DFT results

Calculations on an O atom (bonded to 1 In, 1 Ga and 1 Zn; to 2 In, 1 Ga and 1 Zn without the defect; 3.17 Å from the defect) at an O vacancy (charge +2; the missing O was bonded to 2 In and 1 Zn; nearest metals Zn at 2.0 Å, In at 2.4 Å, In at 2.6 Å, In at 3.1 Å and Zn at 3.1 Å) in amorphous In-Ga-Zn-O (In:Ga:Zn = 4:2:3) with LAK on r2SCAN geometries (remark: such values missed their lab check; a learned potential made the glass) yield a C_Q (e²qQ/h) of ¹⁷O of 1.25 MHz. Calculations on the etch step HCl(g) → Cl (on 1 Zr) + H (on 1 O) (HCl splitting its H-Cl bond, starting over Zr and O) on fluorinated monoclinic ZrO2(-111), with 18.0 F per nm² (periodic slab with a lateral area of 1.33 nm²) with RPBE//r2SCAN+rVV10 (remark: not checked against measurements; a higher saddle may lie on the way; the saddle covers only a later part of the step; the surface is metastable, as it has a lower form) yield a reaction barrier measured from the adsorbed initial state of 1.39 eV, a transition-state energy relative to the separated reactants of 1.68 eV and an overall energy barrier (largest rise from any state to a later one) of 1.72 eV.